crystal; space group; system; functional; electronic density of states near the Fermi level (within about 0.2 eV) [states/eV per atom]; strain energy [meV/atom]; mean in-plane stress σ∥ (positive = tensile) [GPa]
Ge3Sn; P-4m2; +2% biaxial strain in the (100) plane, other dimensions held; rSCAN; 0.043; 9.428; 2.779